First-principles data

formula; case; theory; remark; transition-state energy relative to the initial state, excluding zero-point energy [eV]
outward transport of sulfur atoms at the NbSi2 (10-12) facet terminated by silicon; 1.0 S atoms/nm², from the lowest-energy site at a depth of 2.15–4.3 Å to the lowest-energy site within 2.15 Å below the surface; r2SCAN+rVV10 on rescaled rev-vdW-DF2 geometries; "not checked against measurements; metastable, as a structure with a displaced host atom lies over 1 eV lower; the saddle leads to a state with a displaced host atom; not the effective barrier, as the route passes a lower minimum that would trap the atom"; 0.23
outward migration of oxygen at the Co/Si-terminated (100) surface of CoSi; 5.1 oxygen adatoms per square nanometer (4 per cell), all left on the surface but the most weakly bound, which reaches its best buried site no deeper than 2.15 Å from its best site 2.15 to 4.3 Å down; rev-vdW-DF2; "not checked against measurements; magnetic, but relaxed without spin; not the effective barrier, as the route passes a lower minimum that would trap the atom"; 0.91
outward sulfur transport at the MoSi2(112) surface (tetragonal phase, Si termination); 1.2 S atoms/nm², from the lowest-energy site at a depth of 2.15–4.3 Å to the lowest-energy site within 2.15 Å below the surface; BEEF-vdW on rescaled rev-vdW-DF2 geometries; "not checked against measurements; metastable, as a structure with a displaced host atom lies over 1 eV lower; the saddle leads to a state with a displaced host atom; not the effective barrier, as the route passes a lower minimum that would trap the atom"; 0.91
migration of the N atom deeper into tetragonal WSi2 at its Si-terminated (112) surface; 1.2 × 10¹⁴ N atoms/cm², migration from the most favorable site no deeper than 2.15 Å to the most favorable one 2.15–4.3 Å deep; BEEF-vdW on rescaled rev-vdW-DF2 geometries; "not checked against measurements; not the effective barrier, as the route passes a lower minimum that would trap the atom"; 1.26